Calculated properties

compound & case & method & remark & initial-state shift in the 1s binding energy of one oxygen atom caused by the defect centered 3.3 Å away [eV] & defect-induced chemical shift of the oxygen 1s binding energy (initial state, one atom, lower-valued of 2 environments at 3.5 Å from the defect centre) [eV] & change in O 1s binding energy on introducing the defect (initial-state model, single atom, higher in value of 2 kinds of site 3.5 Å from the defect centre) [eV] & initial-state shift in the 2p binding energy of one silicon atom caused by the defect centered 3.5 Å away [eV] & initial-state shift in the 2p binding energy of one silicon atom caused by the defect centered 3.6 Å away [eV] & initial-state shift in the 2p binding energy of one silicon atom caused by the defect centered 3.7 Å away [eV] \\
\hline
nitrided SiO2 on Si(001) & N dangling bond (backed by two Si) with O in place of the N (charge 0; 1.9 Å into the amorphous SiO2 from the interface; nearest its centre are O at 0.0 Å, Si at 1.6 Å and Si at 1.6 Å) in a stack & PBEsol on HSE06 geometries & atoms' shifts narrowly missed their lab check; one small model of the interface & -0.20 & -0.09 & 0.01 & 0.07 & -0.09 & 0.01 \\